Calculated properties

Crystal, Symmetry, Case, Functional, Remark, Density of states within about 0.2 eV of the Fermi level [states/eV per atom]
SnNi6TeSe (100) surface, I4mm, 5.6 Å film, GGA-PBEsol, "doubtful: the cells may differ in a second way, such as a distortion that only some of them made, so their differences needn't come from the stated change", 0.750